Computed values

PdTi2Te4 (space group C2/m, No. 12) by GGA-PBEsol -> ΔH_f -0.7 eV per atom
WSi4C5 (space group R3m, No. 160) by GGA-PBEsol -> ΔH_f 0.0 eV per atom
IrAuCd2In2 (space group P4/mmm, No. 123) by HSE -> ΔH_f -0.1 eV per atom
SrBi2S4 (space group R3m, No. 160), R3m ordered phase, 10% dissimilar pairs by HSE06+D3(BJ) (remark: doubtful: it includes the strain energy of another functional's geometry) -> ΔH_f -0.9 eV per atom
BaMgYTaO6 (space group F-43m) by BEEF-vdW -> ΔH_f -3.0 eV per atom
molybdenum diphosphide (space group Pa-3, No. 205) by GGA-PBEsol -> ΔH_f 0.2 eV per atom
Fe3Al2 (space group Fdd2, No. 43) by GGA-PBEsol -> ΔH_f -0.2 eV per atom
NiCu2Sn4 (space group R-3m, No. 166) by GGA-PBEsol -> ΔH_f -0.1 eV per atom
UBi2 (space group Pnma) by r²SCAN -> ΔH_f -0.3 eV per atom [lab value: UBi2 (P4/nmm): formation enthalpy = -102.5 kJ/mol (298 K)]
Ra2SH2 (space group I4/mmm, No. 139) by LAK -> ΔH_f -1.2 eV per atom
CaAg2CuF8 (space group I-4, No. 82) by r²SCAN -> ΔH_f -2.1 eV per atom
CaScSb2 (space group I4/mmm, No. 139) by r²SCAN -> ΔH_f -0.8 eV per atom
PbGeAs2 (space group I-42d, No. 122) by LDA -> ΔH_f 0.1 eV per atom
ordered Ga2Se0.5Te2.5 (space group Imm2, No. 44) by SevenNet-l3i5 (machine-learned potential) -> ΔH_f -0.2 eV per atom
AuAg2Sn3 (space group P63/mmc, No. 194) by LDA (remark: doubtful: it includes the strain energy of another functional's geometry) -> ΔH_f 0.0 eV per atom
Ba2Au3 (space group R-3m, No. 166) by LAK (remark: doubtful: it includes the strain energy of another functional's geometry) -> ΔH_f -0.9 eV per atom
Pb3Hg2S5 (space group R3m, No. 160) by r2SCAN+rVV10 -> ΔH_f -0.5 eV per atom
TlTaO4 (space group P2/c, No. 13) by r2SCAN+rVV10 (remark: doubtful: it includes the strain energy of another functional's geometry) -> ΔH_f -2.2 eV per atom
Co7Ga (space group I4/mmm, No. 139) by rMS-RPBEl (remark: doubtful: it includes the strain energy of another functional's geometry) -> ΔH_f -0.1 eV per atom
D022 VNi3 by RPA@PBEsol (remark: doubtful: it includes the strain energy of another functional's geometry) -> ΔH_f -0.2 eV per atom
Rb5AgO2S (space group P4/mmm) by MACE-MPA-0 (machine-learned potential) -> ΔH_f -1.0 eV per atom
HfVAg (space group P4/nmm, No. 129) by PET-OMAD-S (machine-learned potential) -> ΔH_f 0.0 eV per atom
PtCo5 (space group P-62m) by GGA-PBEsol -> ΔH_f 0.0 eV per atom
Sr2TeSe2 (space group I4/mmm, No. 139) by WC (remark: doubtful: it includes the strain energy of another functional's geometry) -> ΔH_f -1.5 eV per atom
ordered LaInO2I1.5Br0.5 (space group I4mm, No. 107) by MACE-MPA-0+D3(BJ) (machine-learned potential) -> ΔH_f -2.1 eV per atom
Ta3WAs4 (space group Cm, No. 8) by r²SCAN -> ΔH_f -0.4 eV per atom
4Hc-tantalum diselenide (space group P63mc, No. 186) by LDA (remark: doubtful: it includes the strain energy of another functional's geometry) -> ΔH_f -0.8 eV per atom
PtNi7Si8 (space group Cm, No. 8) by revTPSS (remark: doubtful: it includes the strain energy of another functional's geometry) -> ΔH_f -0.6 eV per atom
HfBr2Cl (space group Amm2, No. 38) by N12 (remark: doubtful: it includes the strain energy of another functional's geometry) -> ΔH_f -1.4 eV per atom
Co2AlPb2 (space group P-3m1, No. 164) by LDA -> ΔH_f 0.1 eV per atom
KYFeCl6 (space group P312) by SevenNet-l3i5 (machine-learned potential) -> ΔH_f -1.7 eV per atom
RbZnP (space group P-6m2) by r²SCAN -> ΔH_f -0.6 eV per atom